First-principles data

tetragonal Fe₄NaAs₂ in P4₂/mnm / r2SCAN / magnetic moment: 0.00 μB/atom
CsK2Sb in Fm-3m / an optimally tuned hybrid (PBE-based) / tuned amount of Fock exchange in the short range: 31.6 % / spread of the WF selected for tuning: 4.82 Å²
tetragonal PdRhEu in P4₁22 / r2SCAN / magnetic moment: 2.23 μB/atom
tetragonal SnRbCsI₆ in P4̄n2 / r2SCAN+rVV10 / magnetic moment: 0.00 μB/atom